First-principles data

[r2SCAN meta-GGA] Na2IrAgH6 (space group P-3m1): average electron effective mass = 0.53 m₀
[r²SCAN+rVV10] NaAg2LaCl6 (space group #148): average electron effective mass = 6.30 m₀
[r²SCAN+rVV10] GdPoCl (space group #129): average electron effective mass = 0.55 m₀
[r²SCAN+rVV10] Rb2ZnSe2 (space group #72): average electron effective mass = 0.26 m₀
[r²SCAN+U+rVV10] KMnRhCl6 (space group #149): average electron effective mass = 6.30 m₀
[r²SCAN+rVV10] BaGa2GeS6 (space group #15): average electron effective mass = 0.94 m₀
[r2SCAN meta-GGA] stillwellite-type NdSiBO5 (space group #144): average electron effective mass = 2.40 m₀
[r²SCAN+rVV10] C11H11BrN2O2 (space group P21): average electron effective mass = 2.50 m₀
[r²SCAN+rVV10] Cs3TaTe4 (space group #217): average electron effective mass = 0.91 m₀
[r2SCAN meta-GGA] Sr2SiS8O28 (space group P21/c): average electron effective mass = 0.78 m₀
[r2SCAN meta-GGA] Li2B2S5 (space group Cmcm): average electron effective mass = 3.00 m₀
[r2SCAN meta-GGA] LiNp2MoO8 (space group #65): average electron effective mass = 1.50 m₀
[r²SCAN+rVV10] KAgYBr5 (space group #15): average electron effective mass = 0.80 m₀
[r2SCAN meta-GGA] Cd(OH)F (space group P212121): average electron effective mass = 0.39 m₀
[r²SCAN+rVV10] C11H8Br2N4 (space group #9): average electron effective mass = 7.50 m₀
[r²SCAN+rVV10] NaYAt4 (space group #10): average electron effective mass = 0.89 m₀